Computed values

AlGa2As3 (Imm2), +1% isotropic strain within the (001) plane
functional: revPBE
directional harmonic mean hole mass ⟨1/mh*⟩⁻¹: 0.136 m0

ordered NaCl0.8Br0.2 (I4/mmm)
functional: GGA-PBE
remark: doubtful
directional harmonic mean hole mass ⟨1/mh*⟩⁻¹: 1.633 m0